Q: What does SevenNet-0 (machine-learned potential) give for TiCoNiCu (Pmmm)?
A: The VRH shear modulus G is 49.86 GPa, the Hill Young's modulus EH is 135.6 GPa, the Poisson's ratio (Hill) is 0.360, the polycrystalline longitudinal elastic wave velocity vl is 5.352 km/s, the aggregate shear-wave velocity VS is 2.505 km/s and the Debye temperature from elastic wave velocities is 367.1 K.

Task: estimate the MACE-MPA-0 (machine-learned potential) result for HfTi₃SiC₂ (Cmcm, #63).
Answer: ΔHf -0.8 eV/atom

Q: What does DFT-LDA give for ZrNb₂Ti₃Ge₂Si (Amm2, #38) ((010) plane strained biaxially by +2.4%, remaining dimensions unchanged)?
A: The N(E) within ~0.2 eV of EF is 0.380 states/eV per atom.

Q: What does r2SCAN meta-GGA give for ordered MnGaAl₀.₅In₀.₅ (Amm2, #38) (remark: doubtful)?
A: The atomic volume is 18 Å³/atom.

Q: What does HSE06 hybrid DFT give for MnCo₃Pd (Imm2, #44) ((010) plane strained biaxially by -2.4%)?
A: The magnetic moment is 2.0 μ_B/atom.

Task: estimate the WC result for Ca₂BiTaO₆ (C2/m, #12) (remark: doubtful: it includes the strain energy of another functional's geometry).
Answer: energy relative to the Amm2 phase -131.8 meV atom⁻¹

Q: What does DFT (PBEsol) give for Ir₃Ge (Fm3̄m, #225)?
A: The lowest zone-centre optic mode frequency (negative when imaginary) is -75.17 cm⁻¹.

Task: estimate the r2SCAN+SOC result for Ba4Mg3Zn (P4/mmm) (+1.2% biaxial strain in the (001) plane).
Answer: N(E) within ~0.2 eV of EF 0.801 states/eV per atom, E_strained − E_unstrained 0.780 meV atom⁻¹ and average in-plane stress (tensile positive) 0.258 GPa

Task: estimate the PBE0 result for AgLiWO4 (I-4) (on the lattice of NaLiWO4).
Answer: calculated band-gap energy 5.0 eV

Task: estimate the r2SCAN meta-GGA result for SiC (P3m1, #156).
Answer: direction-averaged hole mass mh (harmonic mean) 0.548 m_e and median optical transition energy 8.005 eV
When SiC (6H, P63mc) is measured, the hole mass is 1 m_e (p-type, Hall measurements).

Q: What does rev-vdW-DF2 give for TlGaSeTe (P6̄m2, #187)?
A: The ΔHf is -0.2 eV/atom.

Task: estimate the mTASK result for Mo₃GaC₂ (P6₃/mmc, #194) (lattice fixed to that of V₃GaC₂).
Answer: N(E) within ~0.4 eV of EF 0.581 states/eV per atom